Formula & System & Theory & Remark & Result \\
\hline
HBr-treated bixbyite In2O3(111) (bare before treatment, 10.1 HBr/nm² adsorbed) & 1.78 nm² cell & r²SCAN+rVV10 & a rebuilt layer, which a real surface needn't reach & Bader charge state (average net charge) of newly added H attached to 1 O 0.61 e; ⟨d(H–O)⟩ for added H bonded to 1 O 0.986 angstrom \\
HF/a-HfO2 (coverage 2.5 nm⁻², clean starting surface) & 1.20 nm² cell & r²SCAN+rVV10 & a rebuilt layer, which a real surface needn't reach; one patch of a glass that a learned potential made & Bader charge state (average net charge) of newly added H attached to 1 O 0.59 e; ⟨d(H–O)⟩ for added H bonded to 1 O 0.963 angstrom \\
copper (100) surface, bare before adsorption, with 1.0 × 10¹⁴ N atoms/cm² adsorbed & 1.01 nm² cell & r²SCAN+rVV10 & - & Bader charge state (average net charge) of newly added N attached to 5 Cu -1.19 e; ⟨d(N–Cu)⟩ for added N bonded to 5 Cu 1.946 angstrom \\
reorganized amorphous SiO2 surface with OH termination after HCl adsorption to a coverage of 5.5 nm⁻² & 1.45 nm² cell & r²SCAN+rVV10 & a rebuilt layer, which a real surface needn't reach; one patch of a glass that a learned potential made & Bader charge state (average net charge) of newly added H attached to 1 O 0.65 e; ⟨d(H–O)⟩ for added H bonded to 1 O 0.998 angstrom \\